Within DD-PBE0 on HSE06 geometries, Mn(In) in bixbyite In2O3 (charge +1, spin 3/2, on the In site with 6 O at a mean 2.18 Å, about S6 symmetry, nucleus: In with 6 O at 2.11 to 2.22 Å, 3.82 Å from the atom with the most spin, mean of 6 alike) is found to have a ¹¹⁵In nuclear quadrupole coupling constant of -137 MHz and a site spin magnetisation (Voronoi-cell integration) of 0.001 electrons.
Within DD-PBE0 on HSE06 geometries, interstitial N in InGaZnO4 (P2/m) (Ga and Zn ordered in rows, charge +1, spin 1, about Cs symmetry, nucleus: In with 5 O at 2.09 to 2.26 Å and 1 N at 2.26 Å, 2.26 Å from the atom with the most spin, mean of 2 alike) (remark: this charge is never the stable one) is found to have a ¹¹⁵In nuclear quadrupole coupling constant of 179 MHz and a site spin magnetisation (Voronoi-cell integration) of 0.029 electrons.
Within DFT-HSE06, the V(O)–In(Hf) complex in m-HfO2 (charge -2, spin 1/2, on the O site with 3 Hf at a mean 2.08 Å, about C1 symmetry, nucleus: In with 3 O at 2.17 to 2.36 Å, part of the defect, 3.06 Å from the atom with the most spin) (remark: the sign means little, as η is near 1) is found to have a ¹¹⁵In nuclear quadrupole coupling constant of 231 MHz and a quadrupolar asymmetry parameter η_Q of 0.99.